{"compound": "C16H24CoKO10", "space_group": "R3", "method": "r2SCAN+rVV10", "bulk over shear modulus": 3.21, "longitudinal sound speed [km/s]": 3.28, "transverse sound speed [km/s]": 1.54, "mean sound speed [km/s]": 1.73, "Debye temperature [K]": 240, "minimum lattice thermal conductivity [W/(m K)]": 0.76}
{"compound": "ErPd2Si2", "space_group": "I4/mmm", "method": "r²SCAN", "remark": "metallic, and in good metals electrons carry most of the heat", "bulk over shear modulus": 2.55, "longitudinal sound speed [km/s]": 5.05, "transverse sound speed [km/s]": 2.56, "mean sound speed [km/s]": 2.87, "Debye temperature [K]": 334, "minimum lattice thermal conductivity [W/(m K)]": 0.87}